* amorphous Al0.7Ca0.3O1.35 on 4H-SiC: r²SCAN with hybrid band edges (remark: a learned potential made the glass) valence band offset (VBO, barrier for holes) 2.831 eV
* Gd2Ti2O7(110)/GaAs(110): r²SCAN+rVV10 with HSE06 band edges (remark: 4f levels left out) valence band offset ΔEv (positive if lower in GaAs) -3.26 eV, conduction band offset ΔEc (positive if lower in GaAs) -0.08 eV
* Zr-terminated Zr2SnC(0001)/CuZn(110) interface: r²SCAN+rVV10 separation work 3.64 J/m2, adhesion energy Wad (capped at twice the metal's surface energy) 3.23 J/m2, wetting angle 0 °, interfacial separation 2.35 angstrom
* interface of Cd0.5Hg0.5S with MgSe0.9375S0.0625, strained to InP (110): HSE06 + spin-orbit coupling conduction band offset ΔEc (positive if lower in Cd0.5Hg0.5S) 1.714 eV, valence band offset ΔEv (positive if lower in MgSe0.9375S0.0625) 0.681 eV, computed band gap Eg of Cd0.5Hg0.5S 1.161 eV, computed band gap Eg of MgSe0.9375S0.0625 3.556 eV
* N in Mo at 750 K: r²SCAN grain-boundary segregation free energy ΔG_seg -1.937 eV, E_seg at the most stable site -2.486 eV, solute misfit volume 7.801 Å^3
* CuS(0001)/RbTbSe2(0001) interface: r²SCAN+rVV10 (remark: this method failed a lab check: work of separation) ideal work of separation (W_sep) 0.51 J/m2
* TaSi2(11−21)/Re(0001) interface: r²SCAN+rVV10 (remark: this method failed its lab check) separation work 4.91 J/m2, adhesion energy Wad (capped at twice the metal's surface energy) 4.91 J/m2, wetting angle 58 °
* Se-on-As substitutional defect at the interface of Al0.25Ga0.75As on (001)-oriented GaAs, at a coverage of 1.56 × 10¹⁴ atoms cm⁻²: r²SCAN E_rel (As site, GaAs interior, main interface site = 0) 0.04 eV, ΔE vs. main interface site (As site, GaAs atomic layer 8) 0.04 eV, energy difference ΔE when replacing As in the fourth GaAs atomic layer, measured from the main interface site 0.04 eV, energy at the As site in the second atomic layer of GaAs relative to the main interface site 0.04 eV, energy on the As site in the first atomic layer of Al0.25Ga0.75As relative to the main interface site 0.00 eV, E_rel (As site, Al0.25Ga0.75As interior, main interface site = 0) 0.00 eV
* Fm-3m Pt(110) on P21/c Ca3WO6(010): r²SCAN+rVV10 d_min (film–substrate) 2.00 angstrom, interface dipole 1.03 eV
* CoSi(110) on a TiPtSn(110) substrate: r²SCAN+rVV10 with HSE06 band edges (remark: this method failed a lab check: a barrier's change between two metals on one substrate) n-type Schottky barrier 0.46 eV, p-type Schottky barrier 0.74 eV
* InAs0.5P0.5/In0.625Ga0.375As on InP(001): HSE06 + spin-orbit coupling conduction band offset ΔEc (positive if lower in InAs0.5P0.5) -0.142 eV, valence band offset ΔEv (positive if lower in In0.625Ga0.375As) -0.156 eV, computed band gap Eg of InAs0.5P0.5 0.834 eV, computed band gap Eg of In0.625Ga0.375As 0.536 eV
* crystalline ScZrC2 on a ZrO2 substrate, interfacial oxygen 4.5 nm⁻²: r²SCAN with HSE06 band edges (remark: a learned potential made the glass; doubtful) p-type Schottky barrier 4.354 eV
* F-43m InAs(100) on F-43m AlSb(100), fit 2: r²SCAN+rVV10 with dielectric-dependent hybrid r²SCAN band edges (remark: this method missed its lab check) conduction band offset ΔEc (positive if lower in AlSb) -1.50 eV; vs expt.: the interface of AlSb with InAs: conduction band offset 1.36 eV (AlSb's edge is the higher, 298 K)
* Ge(111)–TaB2 interface: r²SCAN with HSE06 band edges (remark: this method failed its lab check) n-type Schottky barrier 0.64 eV, p-type Schottky barrier 0.02 eV
* CdSe/Hg0.3125Mg0.6875Se on ZnTe(001): HSE06 + spin-orbit coupling conduction band offset ΔEc (positive if lower in CdSe) 0.290 eV, valence band offset ΔEv (positive if lower in Hg0.3125Mg0.6875Se) 0.190 eV, computed band gap Eg of CdSe 1.381 eV, computed band gap Eg of Hg0.3125Mg0.6875Se 1.861 eV
* N-terminated Ti3AlN(001)/Ba(110) interface: r²SCAN+rVV10 separation work 1.44 J/m2, adhesion energy Wad (capped at twice the metal's surface energy) 0.80 J/m2, wetting angle 0 °, interfacial separation 2.68 angstrom
* F-43m AlP(110) on Fddd SrN6(001): r²SCAN+rVV10 ideal work of separation (W_sep) 0.78 J/m2, d_min (film–substrate) 1.97 angstrom, interface dipole 0.52 eV
* amorphous Mg0.8B0.2O0.8N0.2 on Ge: r²SCAN (remark: a learned potential made the glass; this method failed its lab check) density of the insulating layer 2.623 g/cc, ion-clamped dielectric constant of the insulator 2.937
* amorphous Ho0.9Si0.1O1.55 on GaN: r²SCAN (remark: a learned potential made the glass) density of the insulating layer 8.108 g/cc, ion-clamped dielectric constant of the insulator 3.685
* B-terminated HfB2(0001)/TiAl(101) interface: r²SCAN+rVV10 separation work 5.30 J/m2, adhesion energy Wad (capped at twice the metal's surface energy) 4.09 J/m2, wetting angle 0 °, interfacial separation 1.85 angstrom
* monolayer PtSe2 stacked on monolayer SnS: HSE06 with r²SCAN's spin-orbit shift computed band gap Eg of SnS 2.126 eV, computed band gap Eg of PtSe2 1.741 eV
* monolayer PdSe2 in contact with TiN(110): r²SCAN+rVV10 with HSE06 band edges (remark: the sheet didn't stay whole; this method failed a lab check: a barrier's change between two contacts, against spectra) n-type Schottky barrier 0.719 eV, p-type Schottky barrier 1.526 eV
* SrSnO3(001)/Pd(001) interface: r²SCAN+rVV10 interfacial separation 1.61 angstrom
* AlF3(10−10)/TiN(001) interface: r²SCAN+rVV10 interfacial separation 1.83 angstrom